Computed values

crystal	case	functional	remark	segregation energy E_seg (zero: solute substituting in bulk Al3Sc, negative: bound) [eV]
aluminum on the scandium sublattice at the (113)[1-10] symmetric tilt CSL boundary (Σ = 11) in the L1_2 phase of Al3Sc	substituting on the most compressed Sc site, one antisite atom per 1.11 nm²	r2SCAN meta-GGA	not checked against measurements	0.01
Cl substituting for Al at the coincidence interface of Al3Sc(111) with O-terminated α-quartz SiO2(0001)	substituting on the most open Al site, one solute atom per 0.87 nm², matched at 3:4 surface cells, rotated by 30°, SiO2 strained by 1.7% and 1.7%	r2SCAN meta-GGA	not checked against measurements; an idealized interface, with no sites tried inside the SiO2; the partner has distorted; a lower structure may exist; the solute relaxes over 1 Å off that site	-3.14